Compound & Case & Theory & Remark & Principal ⁸⁹Y hyperfine value (smallest in size) [MHz] & Principal ⁸⁹Y hyperfine value (middle in size) [MHz] & Principal ⁸⁹Y hyperfine value (largest in size) [MHz] \\
\hline
C-type yttrium sesquioxide & O-site N, charge +3, spin 1, about C1 symmetry, nucleus: Y with 6 O at 2.13 to 2.63 Å, 3.39 Å from the atom with the most spin & HSE06 & this charge is never the stable one; the isotropic part lacks core polarization & -1.68 & -1.69 & -3.31 \\